Simulation summary

HSE06 on r2SCAN geometries predicts that a Ga atom (bonded to 4 O; 3.37 Å from the defect) at an O vacancy (charge +2; the missing O was bonded to 1 Ga and 2 Zn; nearest metals Zn at 2.4 Å, Zn at 2.5 Å, Ga at 2.7 Å, In at 2.9 Å and Ga at 3.4 Å) in amorphous multicomponent oxide with In, Ga and Zn cations in a mole ratio of 5:1:3 (remark: such values missed their lab check; a learned potential made the glass; the sign means little, as η is near 1) has a ⁷¹Ga quadrupole coupling C_Q (eQV_zz/h) of 15.0 MHz. rev-vdW-DF2 predicts that HCO adsorbed on Co/Si-terminated CoSi(100) (remark: this method missed its lab check; some starts fell apart, so it may be short-lived) has a formation energy relative to CH<sub>4</sub>(g), H<sub>2</sub>O(g) and H<sub>2</sub>(g) of 1.23 eV.